Computed values

Q: What does LAK ΔSCF on r2SCAN geometries give for a Zn atom (neighbours O at 1.87, 1.96 and 1.98 Å; H at 1.77 Å; nearest metal Zn at 2.91 Å; 1.72 Å from the defect) at an O vacancy holding one H (charge +1; as H on metal; the missing O was bonded to 1 Ga and 3 Zn; nearest metals Zn at 1.7 Å, Zn at 1.9 Å, Zn at 2.2 Å, Ga at 2.9 Å and Zn at 2.9 Å) in amorphous In-Ga-Zn oxide (In:Ga:Zn = 1:3:6) (remark: not checked against measurements; a learned potential made the glass; without the cell's charged background, about 0.2 eV higher per unit of positive charge)?
A: The Zn 2p chemical shift in binding energy, referenced to the average of all Zn sites in the defect-free film is 0.10 eV.

Task: estimate the HSE06 ΔSCF on r2SCAN geometries result for a Zn atom (neighbours O at 1.87, 1.98, 2.04 and 2.31 Å; nearest metal Zn at 2.77 Å; 2.53 Å from the defect) at interstitial H (charge +1; as a hydroxyl; nearest metals Ga at 2.3 Å, Zn at 2.5 Å, Zn at 2.6 Å, Ga at 2.6 Å and Zn at 2.8 Å) in InGaZnO4 quenched into the amorphous state at 270 K ps⁻¹ (remark: not checked against measurements; a learned potential made the glass; includes a lasting rearrangement of the glass; without the cell's charged background, about 0.2 eV higher per unit of positive charge).
Answer: Zn 2p chemical shift in binding energy, referenced to the average of all Zn sites in the defect-free film 0.54 eV

Task: estimate the r2SCAN ΔSCF result for a Zn atom (with a share of the trapped electrons; neighbours O at 1.92, 1.96 and 1.98 Å; nearest metal Ga at 2.41 Å; 2.19 Å from the defect) at interstitial H (charge -1; as a hydroxyl; nearest metals Zn at 2.2 Å, Zn at 2.4 Å, Zn at 2.4 Å, Ga at 2.6 Å and In at 2.9 Å) in amorphous InGaZnO_x (In/Ga/Zn molar ratio 1/1/4) (remark: not checked against measurements; a learned potential made the glass; it may ionize in a larger cell; metals trap two of the electrons, and in HSE06 such forms are almost never as stable as charge +1; without the cell's charged background, about 0.2 eV higher per unit of positive charge).
Answer: Zn 2p chemical shift in binding energy, referenced to the average of all Zn sites in the defect-free film -0.61 eV

Task: estimate the HSE06 ΔSCF on r2SCAN geometries result for the nearest metal to an H on metal at interstitial H (charge -1) in amorphous oxide of Ga and Zn in the atomic ratio 1:2 (remark: not checked against measurements; a learned potential made the glass; without the cell's charged background, about 0.2 eV higher per unit of positive charge; some sites include a lasting rearrangement of the glass; most sites probably have a lower form).
Answer: Zn 2p core-level shift (CLS) averaged over 6 Zn sites and referenced to the mean Zn binding energy in the defect-free film -0.05 eV, lowest shift in Zn 2p core-electron binding energy (ΔCEBE) among 6 zinc sites, measured from the zinc mean in the defect-free film -0.41 eV and Zn 2p binding energy minus its mean over Zn atoms in the defect-free film, highest of 6 sites where the atom in question is Zn 0.48 eV

Task: estimate the LAK ΔSCF on r2SCAN geometries result for a Zn atom (neighbours O at 1.90, 1.98 and 1.98 Å; H at 1.76 Å; nearest metal Zn at 2.99 Å; 1.76 Å from the defect) at an O vacancy holding one H (charge -1; as H on metal; the missing O was bonded to 2 In and 2 Zn; nearest metals Zn at 1.9 Å, In at 1.9 Å, Zn at 2.3 Å, In at 2.6 Å and Zn at 3.7 Å) in amorphous InGaZnO_x (In/Ga/Zn molar ratio 2/1/3) (remark: not checked against measurements; a learned potential made the glass; it may ionize in a larger cell; metals trap two of the electrons, and in HSE06 such forms are almost never as stable as charge +1; without the cell's charged background, about 0.2 eV higher per unit of positive charge).
Answer: Zn 2p chemical shift in binding energy, referenced to the average of all Zn sites in the defect-free film 0.46 eV

Q: What does HSE06 ΔSCF give for a Zn atom (bonded to 5 O at 1.92 to 2.23 Å; 0.3 Å into the amorphous InGaZnO4 from the interface) in a stack of amorphous HfO2 on an amorphous InGaZnO4 substrate (remark: atoms' shifts narrowly missed their lab check; one small model of the interface)?
A: The Zn 2p core-electron binding energy shift (ΔCEBE), with the a-InGaZnO4 interior average set to zero is -0.41 eV.

Task: estimate the HSE06 ΔSCF on r2SCAN geometries result for a Zn atom (neighbours O at 1.96, 1.97, 1.98 and 2.04 Å; nearest metal Zn at 3.08 Å) in amorphous In-Ga-Zn oxide (In:Ga:Zn = 1:3:2) (defect-free, quenched sample 7) (remark: not checked against measurements; a learned potential made the glass).
Answer: Zn 2p chemical shift in binding energy, referenced to the average of all Zn sites in the defect-free film -0.01 eV

Q: What does HSE06 ΔSCF on r2SCAN geometries give for indium incorporated on the zinc sublattice in wurtzite zinc(II) oxide (charge +1, atom: Zn with 4 O at 1.95 to 2.02 Å, 3.3 Å from the defect) (remark: such values missed their lab check, which had only other elements)?
A: The change in zinc 2p binding energy from its perfect-crystal value is 0.52 eV.